HCl adsorbed on bare amorphous HfO2, coverage 0.84 per nm², intact
functional: r2SCAN+rVV10
remark: one small patch, and a learned potential made the glass; at best metastable, as a reacted form is lower in r2SCAN+rVV10
net charge of the adsorbed species by Bader partitioning: 0.04 e
ΔE_vac on adsorption: -0.29 eV

transfer of one H atom from adsorbed cyclo[C(CH2CH3)(SiH)CHCHCHCH] to the surface, giving cyclo[C(CH2CH3)(Si)CHCHCHCH]*, on the silicon-terminated (111) facet of CoSi2
functional: RPBE//rev-vdW-DF2
barrier height from the adsorbed reactant to the transition state: 0.84 eV